First-principles data

formula  symmetry  case  theory  remark  result
(010) Ba₃Sr₂Pt surface  Immm  12.3 Å thick film  r²SCAN  -  surface energy 0.35 J/m2
V₂ReMoS₈  Pmm2  neutral S vacancy (next to 2 Mo and 1 V), 24-atom host supercell, chemical potentials taken from the elemental phases  vdW-DF-cx  doubtful: it includes the strain energy of another functional's geometry  formation energy E_f 3.41 eV
Hf₃Ta₃Ir₁₀  P2/m  -  SevenNet-0 (machine-learned potential)  -  Voigt–Reuss–Hill shear modulus 26.82 GPa; Hill Young's modulus E_H 77.88 GPa; highest Gamma-point phonon wavenumber of the calculated cell 150.4 cm⁻¹; ΔE_mix vs. Pbam Hf₃Ir₅ and Pbam Ta₃Ir₅ 0.825 meV per atom; Poisson's ratio (Hill) 0.452; polycrystalline longitudinal sound velocity 3.975 km/s
Ag₃CuIn₃  P6₃/mmc  -  HSEsol  -  calculated band gap 0.00 eV
NiO  Fm-3m  Au dopant on a Ni site, 3.7% Au doping  PBEsol  not the ground state; doubtful  near-Fermi-level density of states (DOS, window half-width ≈ 0.4 eV) 0.652 states/eV per atom; spin polarization near E_F -20.34 %; net spin magnetic moment per cell 18.95 μB; maximum site-projected spin moment 1.283 μB
Mg₁₄MnBi  P-6m2  -  HSE03  -  near-Fermi-level density of states (DOS, window half-width ≈ 0.4 eV) 0.409 states/eV per atom; spin polarization near E_F -6.45 %; maximum site-projected spin moment 4.606 μB
NiCu₅Al₆  Cmmm  neutral Cu vacancy (site 2 of 3), cell size N_atoms = 36  HSE06  -  near-Fermi-level density of states (DOS, window half-width ≈ 0.4 eV) 0.162 states/eV per atom
As₂O₃  C2  Sn dopant on an As site, 1 out of 12  SevenNet-l3i5 (machine-learned potential)  doubtful: it includes the strain energy of another functional's geometry  substitutional energy 0.35 eV
Mg₂AuIn  P4/mmm  -  r²SCAN  doubtful: the k-mesh, or the interpolation on it, may be too coarse  cell length a 3.259 Å; unit cell dimension c 7.591 Å
Hf₂TaS₄Se₂  P-1  Cl dopant on a Se site, 1 out of 8  r2SCAN+D3(BJ)  -  cell length a 3.558 Å; b-axis length 6.053 Å; unit cell dimension c 9.451 Å; ⟨d⟩ from the doped site to its 3 NNs 2.690 Å; lattice volume change on a per-atom basis -0.374 %
CaPd₄P₂  P4₂/mnm  -  AM05  -  near-Fermi-level density of states (DOS, window half-width ≈ 0.4 eV) 0.513 states/eV per atom
Y₄Zn₃In  R-3m  -  r²SCAN  -  near-Fermi-level density of states (DOS, window half-width ≈ 0.4 eV) 0.695 states/eV per atom
HgZn₂SSe₂  Imm2  -  r²SCAN  -  cell length a 4.023 Å; b-axis length 4.057 Å; unit cell dimension c 17.43 Å
(110) Ta₂Mo₃ surface  P4/mmm  4.5 Å thick film  r²SCAN  -  work function 4.55 eV
ordered PbSnTe₀.₅S₁.₅  P4/mmm  -  PBEsol  -  elastic stiffness coefficient c44 16.67 GPa; highest Gamma-point phonon wavenumber of the calculated cell 135.8 cm⁻¹; Poisson's ratio (Hill) 0.276; polycrystalline longitudinal sound velocity 3.776 km/s; shear sound speed (polycrystalline) 2.102 km/s; Θ_D (elastic) 232.7 K
ordered Sc₂AgIn₀.₅Al₀.₅  R-3m  neutral In-on-Ag antisite, 32-atom host supercell, chemical potentials taken from the elemental phases  r²SCAN  -  formation energy E_f -0.36 eV
MnCo4Te6  R-3  -  PBEsol  not the ground state  E_f -0.13 eV per atom
TiMo3  Fm-3m  (110) surface, 8.8 Å film  SCAN+rVV10  -  work function 4.60 eV
(010) ordered Cd₀.₆Hg₀.₄S surface  Imm2  10.3 Å thick film  HLE17  -  conduction band minimum below the vacuum level 5.48 eV
TaW2MoAs6  Cm  neutral W vacancy (6-fold site), 30-atom cell, from the pure elements  r²SCAN  -  formation energy E_f 1.90 eV
GeSi11  P31m  -  r²SCAN  -  cell length a 6.661 Å; unit cell dimension c 6.357 Å
Mn₃FeNi₂  P4/mmm  -  r²SCAN  doubtful: it relaxed to a cell whose proportions differ from the given one's by over 8%  elastic stiffness coefficient c13 109.4 GPa; elastic stiffness coefficient c33 146.1 GPa; elastic stiffness coefficient c44 137.7 GPa; maximum site-projected spin moment 3.769 μB; Poisson's ratio (Hill) 0.245
TaMn₃  P3m1  neutral Ta-on-Mn antisite (site 3 of 5), cell size N_atoms = 36  PBEsol  not the ground state; doubtful  near-Fermi-level density of states (DOS, window half-width ≈ 0.4 eV) 1.283 states/eV per atom; spin polarization near E_F -6.82 %; net spin magnetic moment per cell 7.312 μB; maximum site-projected spin moment 2.656 μB
MnZnSnSe₄  Imma  -  r²SCAN  -  cell length a 7.665 Å; b-axis length 7.826 Å; unit cell dimension c 11.09 Å
B20 RuGe  P213  Ag substituting for Ru, 1 in 16  PBEsol  -  calculated occupied-unoccupied gap 0.000 eV
Y4ZnSe3  I4/mmm  neutral Y vacancy (next to 5 Se and 1 Zn), 32-atom cell  r2SCAN+SOC  -  near-Fermi-level density of states (DOS, window half-width ≈ 0.4 eV) 0.487 states/eV per atom
Pb5CdS6  P-3m1  (10-10) surface, 7.1 Å film  LDA  -  ionisation energy 5.27 eV
Pt₃Al  P4/mbm  Sb dopant on an Al site, 1 out of 8  HSE06  -  near-Fermi-level density of states (DOS, window half-width ≈ 0.4 eV) 0.386 states/eV per atom
TaMn₂Si  Fm-3m  neutral Si vacancy, cell size N_atoms = 32  PBEsol  -  near-Fermi-level density of states (DOS, window half-width ≈ 0.4 eV) 0.828 states/eV per atom; spin polarization near E_F -57.51 %; net spin magnetic moment per cell 11.75 μB; maximum site-projected spin moment 1.028 μB
RbLiZnSe₂  I-4m2  -  PBEsol  -  elastic stiffness coefficient c44 13.91 GPa; Poisson's ratio (Hill) 0.241; polycrystalline longitudinal sound velocity 3.448 km/s; shear sound speed (polycrystalline) 2.013 km/s; Θ_D (elastic) 231.6 K
(11-20) CuPt-ordered In₀.₅Ga₀.₅Sb surface  -  8.9 Å thick film  r²SCAN  -  surface energy 0.45 J/m2
Sn₂PtS₄Se₂  Cm  sheet, 1L  HISS  doubtful  CBM effective mass 0.75 m₀